{"compound": "baddeleyite (ZrO₂)", "system": "(Mg_Zr–V_O) defect complex, charge +1, spin 1/2, on the O site with 3 Zr at a mean 2.09 Å, about C1 symmetry, nucleus: Zr with 7 O at 2.09 to 2.34 Å, 3.9 Å from the atom with the most spin", "method": "HSE06 hybrid DFT", "remark": "this charge is never the stable one; the sign means little, as η is near 1", "quadrupole interaction constant eQV_zz/h for zirconium-91 [MHz]": -32.6, "asymmetry parameter of the electric-field-gradient (EFG) tensor": 0.90}